First-principles data

Bi-substituted polar orthorhombic Hf0.5Zr0.5O2 with Bi on 12.5% of cation sites and 3.12% of the O sites vacant to compensate it, fully relaxed (zero stress), one Hf14Zr14Bi4O62 SQS realization, single ferroelectric domain, Voigt axes 1 ∥ long lattice vector and 3 ∥ P counted from fluorite
functional: LDA
remark: not checked against measurements
piezoelectric constant d33: -3.5 pm/V
piezoelectric constant d31: -1.4 pm/V
piezoelectric constant d32: -3.5 pm/V
piezoelectric constant d15: -4.4 pm/V
piezoelectric constant d24: 9.3 pm/V
piezoelectric constant d33,f of a clamped film (along c): -5.29 pm/V

F replacing N in the TiN(001) / a-HfO2 / TiN(001) stack with 5.2 O atoms per nm² in excess, electrode plane in contact with the oxide, interface 1, first shell of 1 Hf + 5 Ti, defect coverage 8.6×10¹³ cm⁻²
functional: HSE06
remark: one site in one model; includes another atom's leaving its site
Bader charge of the F atom: -0.85 e

surface-hydroxylated m-ZrO2(-111) (4.5 OH_br/nm²), surface Zr atom (bonded to 6 O, and to Br of the adsorbate; 1.7 Å below the adsorbate-free surface's top heavy atom) beside reacted HBr (split into Br (on Zr) and H (on O)), surface concentration Γ = 0.75 nm⁻²
functional: r2SCAN ΔSCF on r2SCAN+rVV10 geometries
remark: its lab check passed, but had no case like this; other products may be lower; less sure for a transition metal in a compound
core-level Zr 3d5/2 binding-energy shift (relative to the substrate's own line): 0.09 eV
initial-state part of the Zr 3d5/2 shift (relative to the substrate's own line): 0.10 eV
final-state (screening) part of the Zr 3d5/2 shift (relative to the substrate's own line): -0.01 eV

alpha-Ga2O3 in R-3c, As on O's site
functional: DD-RSH-CAM
remark: this method missed its lab check
lowest stable charge: -1 e

Mo(NMe2)4 adsorbed on amorphous HfO2 with 6.7 OH per nm², non-dissociative adsorption, θ = 0.84 nm⁻²
functional: HSE06-D3//r2SCAN+rVV10
remark: not checked against measurements; one small patch, and a learned potential made the glass; at best metastable, as a reacted form is lower in r2SCAN+rVV10
adsorption energy (negative if bound): -1.37 eV

Mo(C6H6)2 on Mo(110) with 9.1 preadsorbed O atoms per nm², A = 1.75 nm²
functional: rev-vdW-DF2
net Bader charge on the adsorbate: -0.21 e
work function change on adsorption: -1.40 eV
highest harmonic wavenumber of the adsorbate: 3101 cm-1

Cu in Fm-3m, Ti-O pair (Ti on Cu's site and interstitial O), 108-site supercell, 1.81 Å apart, sharing 3 host neighbours, O beside 3 Cu
functional: r²SCAN
change in the relaxation volume on pairing: 2.1 Å³
largest displacement of a host atom: 0.39 Å
Bader charge of Ti: 1.54 e
shortest Ti-Cu distance: 2.61 Å
displacement of Ti off the lattice site: 0.06 Å
Bader charge of O: -1.09 e

Zn at the Cu/TiN coincidence phase boundary with (111) planes facing each other and Ti-terminated TiN, preferred interstitial site, one solute in every 0.66 nm², 4:3 surface cells coincident, 30° twist, TiN lattice strained by -2.4% and -2.4%
functional: r²SCAN
remark: not checked against measurements; an idealized interface, with no sites tried inside the TiN
segregation energy from a substitutional site in bulk Cu (negative if bound): 0.98 eV

the aqueous equilibrium [WO2(OH)2(H2O)2] + C6H6O3 ⇌ [WO2(C6H5O3)(OH)(H2O)] + 2 H2O, ligand, in any protonation state: maltolate
functional: r2SCAN-D4/SMD//B3LYP-D4 with 12 explicit outer waters
remark: not checked against measurements, and ωB97M-V/SMD's mean absolute error on binding constants is 1.8 log units
log10 of the equilibrium constant at 25 °C: 7.3

zinc-blende InSb in F-43m, No. 216, S-on-Sb substitution (S_Sb)
functional: r2SCAN+rVV10 with HSE06 band edges
remark: a further charge may be stable; this method missed its lab check
highest stable charge: 1 e
lowest stable charge: 0.00 e

H-passivated Si(100)-2×1 with each dimer atom bonded to one H, reaction MoO2Br2 → MoOBr2(H)* + O* (in which its Mo-O bond parts, with what it took from the surface in brackets), surface cell area 1.18 nm², p = 10 Pa
functional: transition-state theory on r2SCAN+rVV10
remark: this method missed its lab check on sticking probabilities
Arrhenius activation energy of the reaction from the adsorbed state (250 °C): 0.85 eV
log10 of the prefactor of the reaction from the adsorbed state in s⁻¹ (250 °C): 11.8
log10 of the rate constant of the reaction from the adsorbed state in s⁻¹ (250 °C): 3.6
log10 of the reverse rate constant in s⁻¹ (250 °C): -4.8
log10 of the reaction probability per collision (250 °C): -9.9

hexagonal Ta2AlC in P6_3/mmc, No. 194, diffusion of interstitial H, tunneling neglected, along the fastest diffusion direction, which lies in the (001) plane
functional: RPBE + harmonic transition-state theory on rescaled r2SCAN geometries and vibrations
remark: not checked against measurements
log10 of the diffusivity in m²/s (100 °C): -12.5
log10 of the diffusivity in m²/s (400 °C): -9.8
log10 of the diffusivity in m²/s (800 °C): -8.5
activation energy of diffusion (Arrhenius slope at 400 °C): 0.46 eV
log10 of the diffusion prefactor D0 in m²/s (400 °C): -6.4

gas-phase dissociative ionization e⁻ + SiMe3(OAc) → SiMe2(OAc) + CH3⁺ + 2 e⁻
functional: B2GP-PLYP-D3(BJ)//ωB97X-D3(BJ)
remark: not checked against measurements
thermochemical threshold energy at 0 K: 13.67 eV

tetragonal (P42/nmc) Hf0.5Zr0.5O2 with Be on 3.12% of the cation sites and compensating vacancies on 1.56% of the O sites, clamped to the polar phase's (111) plane at -2% biaxial strain, in its own lowest orientation, one quasi-random Zr16Hf15BeO63 cell
functional: r2SCAN+rVV10
remark: the tetragonal cell is distorted, and is tetragonal only on average
effective coordination number of Be: 3.9
mean bond length of Be: 1.672 Å
effective coordination number of Hf: 6.4
mean bond length of Hf: 2.119 Å
effective coordination number of Zr: 6.5
mean bond length of Zr: 2.141 Å

zinc-blende GeSi in F-43m, No. 216, vacancy on the Ge sublattice, ordered structure, +2 charge state, electron-phonon scattering neglected
functional: HSE06 (partly with r2SCAN force constants) + T-matrix and Boltzmann transport
remark: the same calculation in r2SCAN missed its lab check on dopants that give free carriers; from a small supercell, whose images affect the defect strongly; the real, disordered material conducts heat much less well; a lower structure may have been missed; this charge state may not be the stable one; rough, as an atom is too loosely held to be harmonic
threshold defect concentration (lowering the lattice thermal conductivity at 300 K by 10%): 4.1e+17 cm⁻³
threshold defect concentration (lowering the lattice thermal conductivity at 300 K by 50%): 8.6e+18 cm⁻³

indium-doped AlN, hexagonal BN-like polymorph with planarity enforced, 8.33% cation-site doping, epitaxially strained to the (0001) plane of the wurtzite phase at -3% biaxial strain, single Al44In4N48 SQS
functional: r2SCAN+rVV10
volume per cation site: 20.00 Å³
c/a ratio: 1.637
mean in-plane stress (positive if tensile): -45.5 GPa